{"formula": "Al₃Zn₃Zr₂", "sg": "Pmmm, no. 47", "case": "+1.5% (100) biaxial strain", "xc": "r2SCAN meta-GGA", "largest Zn–ligand distance in the first coordination shell [angstrom]": 2.920, "strain perpendicular to the (100) plane [%]": -0.875}
{"formula": "Cu₂SSe₃SnZn", "sg": "P1, no. 1", "case": "under uniaxial strain of -1.5% in the [001] direction", "xc": "r2SCAN meta-GGA", "largest Zn–ligand distance in the first coordination shell [angstrom]": 2.466, "average strain perpendicular to the loading direction [%]": 0.472}
{"formula": "Zn3N2", "sg": "Fmmm", "case": "-3.6% uniaxial strain along [001]", "xc": "r2SCAN meta-GGA", "largest Zn–ligand distance in the first coordination shell [angstrom]": 2.221, "average strain perpendicular to the loading direction [%]": 0.977}
{"formula": "SSeTe₂Zn₄", "sg": "Cm, no. 8", "case": "under uniaxial strain of -0.8% in the [001] direction", "xc": "HSE06 hybrid DFT", "largest Zn–ligand distance in the first coordination shell [angstrom]": 2.651, "average strain perpendicular to the loading direction [%]": 0.228}
{"formula": "LaSi₂Zn", "sg": "P2₁/m, no. 11", "case": "under uniaxial strain of +0.75% in the [100] direction", "xc": "r2SCAN meta-GGA", "largest Zn–ligand distance in the first coordination shell [angstrom]": 2.541, "average strain perpendicular to the loading direction [%]": -0.194}
{"formula": "Sc2Au2Zn3", "sg": "C2/m", "case": "-1.2% biaxial strain in the (100) plane", "xc": "r2SCAN meta-GGA", "largest Zn–ligand distance in the first coordination shell [angstrom]": 2.683, "strain perpendicular to the (100) plane [%]": 1.523}
{"formula": "Rh₃Zn", "sg": "Imm2, no. 44", "case": "+0.75% (100) biaxial strain", "xc": "r2SCAN meta-GGA", "largest Zn–ligand distance in the first coordination shell [angstrom]": 2.740, "strain perpendicular to the (100) plane [%]": -0.548}
{"formula": "Cd₂MgO₅Zn₂", "sg": "P1, no. 1", "case": "-3% (001) biaxial strain", "xc": "r2SCAN meta-GGA", "largest Zn–ligand distance in the first coordination shell [angstrom]": 1.996, "strain perpendicular to the (001) plane [%]": 4.923}
{"formula": "KPb₂Rb₃Zn₂", "sg": "Pm, no. 6", "case": "-2.25% (001) biaxial strain", "xc": "r2SCAN meta-GGA", "largest Zn–ligand distance in the first coordination shell [angstrom]": 2.656, "strain perpendicular to the (001) plane [%]": 3.204}
{"formula": "AuSr₂Zn", "sg": "P2₁/m, no. 11", "case": "+0.75% (001) biaxial strain", "xc": "r2SCAN meta-GGA", "largest Zn–ligand distance in the first coordination shell [angstrom]": 2.693, "strain perpendicular to the (001) plane [%]": -0.945}
{"formula": "Ge₅In₂Sn₃Sr₄Zn₆", "sg": "Fmm2, no. 42", "case": "-1.5% (001) biaxial strain", "xc": "r2SCAN meta-GGA", "largest Zn–ligand distance in the first coordination shell [angstrom]": 2.832, "strain perpendicular to the (001) plane [%]": 0.796}
{"formula": "ZnSnBi2", "sg": "Pmmn", "case": "+1% uniaxial strain along [001]", "xc": "r2SCAN meta-GGA", "largest Zn–ligand distance in the first coordination shell [angstrom]": 3.391, "average strain perpendicular to the loading direction [%]": -0.409}
{"formula": "LaPdZn", "sg": "Pnma", "case": "+2% uniaxial strain along [001]", "xc": "r2SCAN meta-GGA", "largest Zn–ligand distance in the first coordination shell [angstrom]": 2.822, "average strain perpendicular to the loading direction [%]": -0.782}
{"formula": "Cu₂Se₄SiZn", "sg": "Pmn2₁, no. 31", "case": "+2% (010) biaxial strain", "xc": "HSE06 hybrid DFT", "largest Zn–ligand distance in the first coordination shell [angstrom]": 2.546, "strain perpendicular to the (010) plane [%]": -1.561}
{"formula": "MgO₂Zn", "sg": "Cm, no. 8", "case": "-0.8% (001) biaxial strain", "xc": "r2SCAN meta-GGA", "largest Zn–ligand distance in the first coordination shell [angstrom]": 1.994, "strain perpendicular to the (001) plane [%]": 0.838}
{"formula": "Cd₃Te₅Zn₂", "sg": "Cm, no. 8", "case": "+0.8% (100) biaxial strain", "xc": "r2SCAN meta-GGA", "largest Zn–ligand distance in the first coordination shell [angstrom]": 2.698, "strain perpendicular to the (100) plane [%]": -0.699}
{"formula": "O₆Sb₂Zn", "sg": "C2/m, no. 12", "case": "pressure: 15 GPa", "xc": "HSE06 hybrid DFT", "largest Zn–ligand distance in the first coordination shell [angstrom]": 1.904, "volume change [%]": -10.22}
{"formula": "Zn7Cu", "sg": "Fmmm", "case": "-4.5% biaxial strain in the (010) plane", "xc": "r2SCAN meta-GGA", "largest Zn–ligand distance in the first coordination shell [angstrom]": 2.732, "strain perpendicular to the (010) plane [%]": 4.287}
{"formula": "wurtzite-stannite Cu₂S₄SiZn", "case": "under uniaxial strain of +0.75% in the [001] direction", "xc": "HSE06 hybrid DFT", "largest Zn–ligand distance in the first coordination shell [angstrom]": 2.383}
{"formula": "C₄H₁₀Cl₂N₁₀Zn", "sg": "C2/c, no. 15", "case": "pressure: 16 GPa", "xc": "r2SCAN+rVV10", "largest Zn–ligand distance in the first coordination shell [angstrom]": 1.925, "volume change [%]": -27.68}
{"formula": "MgZn₂", "sg": "C2/c, no. 15", "case": "+0.5% (001) biaxial strain", "xc": "r2SCAN meta-GGA", "largest Zn–ligand distance in the first coordination shell [angstrom]": 3.129}
{"formula": "Ca₈Mg₅Zn", "sg": "Cmmm, no. 65", "xc": "r2SCAN meta-GGA", "largest Zn–ligand distance in the first coordination shell [angstrom]": 3.295}
{"formula": "ZnSnP14", "sg": "Pnma", "xc": "HSE06 hybrid DFT", "largest Zn–ligand distance in the first coordination shell [angstrom]": 2.497}
{"formula": "LaZn₄", "sg": "Cmcm, no. 63", "xc": "r2SCAN meta-GGA", "largest Zn–ligand distance in the first coordination shell [angstrom]": 3.018}
{"formula": "Sc₃Si₄Zn₄", "sg": "Immm, no. 71", "xc": "r2SCAN meta-GGA", "largest Zn–ligand distance in the first coordination shell [angstrom]": 2.883}
{"formula": "ζ-FeZn₁₃", "case": "+1.2% (001) biaxial strain", "xc": "r2SCAN meta-GGA", "largest Zn–ligand distance in the first coordination shell [angstrom]": 3.103, "strain perpendicular to the (001) plane [%]": -0.926}
{"formula": "Cd₆MgS₆Se₂Zn", "sg": "Fmm2, no. 42", "case": "+1.2% (010) biaxial strain", "xc": "r2SCAN meta-GGA", "largest Zn–ligand distance in the first coordination shell [angstrom]": 2.385, "strain perpendicular to the (010) plane [%]": -1.155}
{"formula": "CdO₆Sr₄Zn", "sg": "C2/m, no. 12", "case": "pressure: 2 GPa", "xc": "HSE06 hybrid DFT", "largest Zn–ligand distance in the first coordination shell [angstrom]": 2.133, "volume change [%]": -2.125}